[PBEsol] Zr6AuBi2 [P31m], Hf substituting for Zr (11-fold site), 1 in 18: density of states within about 0.4 eV of the Fermi energy = 0.732 states/eV per atom
[r²SCAN] ZrCrMo5P4 [Amm2]: density of states within about 0.4 eV of the Fermi energy = 0.537 states/eV per atom, spin polarisation near the Fermi level = 23.38 %, maximum local spin moment = 2.762 Bohr magnetons